Calculated properties

We ran CCSD(T)//ωB97X-D3(BJ) on the gas-phase dissociative ionization e⁻ + SnH(vinyl) → SnH + C2H3⁺ + 2 e⁻ (remark: not checked against measurements) and found that its thermodynamic threshold (T = 0 K) is 11.36 eV.